Calculated properties

At the RPBE//rev-vdW-DF2 level, adsorbed AlCl on the (100) surface of rhodium (slab area 1.16 × 10⁻¹⁴ cm² per cell) (remark: not checked against measurements) shows a ΔE_ads per adsorbate (mean, 0.9 nm^-2, negative = exothermic) of -3.31 eV, a ΔE_ads per adsorbate (mean, 6.9 nm^-2, negative = exothermic) of -3.30 eV, a ΔE_ads per adsorbate (mean, 8.6 nm^-2, negative = exothermic) of -3.12 eV, a ΔE_ads per adsorbate (mean, 10.3 nm^-2, negative = exothermic) of -2.90 eV and a ΔE_ads per adsorbate (mean, 11.2 nm^-2, negative = exothermic) of -2.66 eV.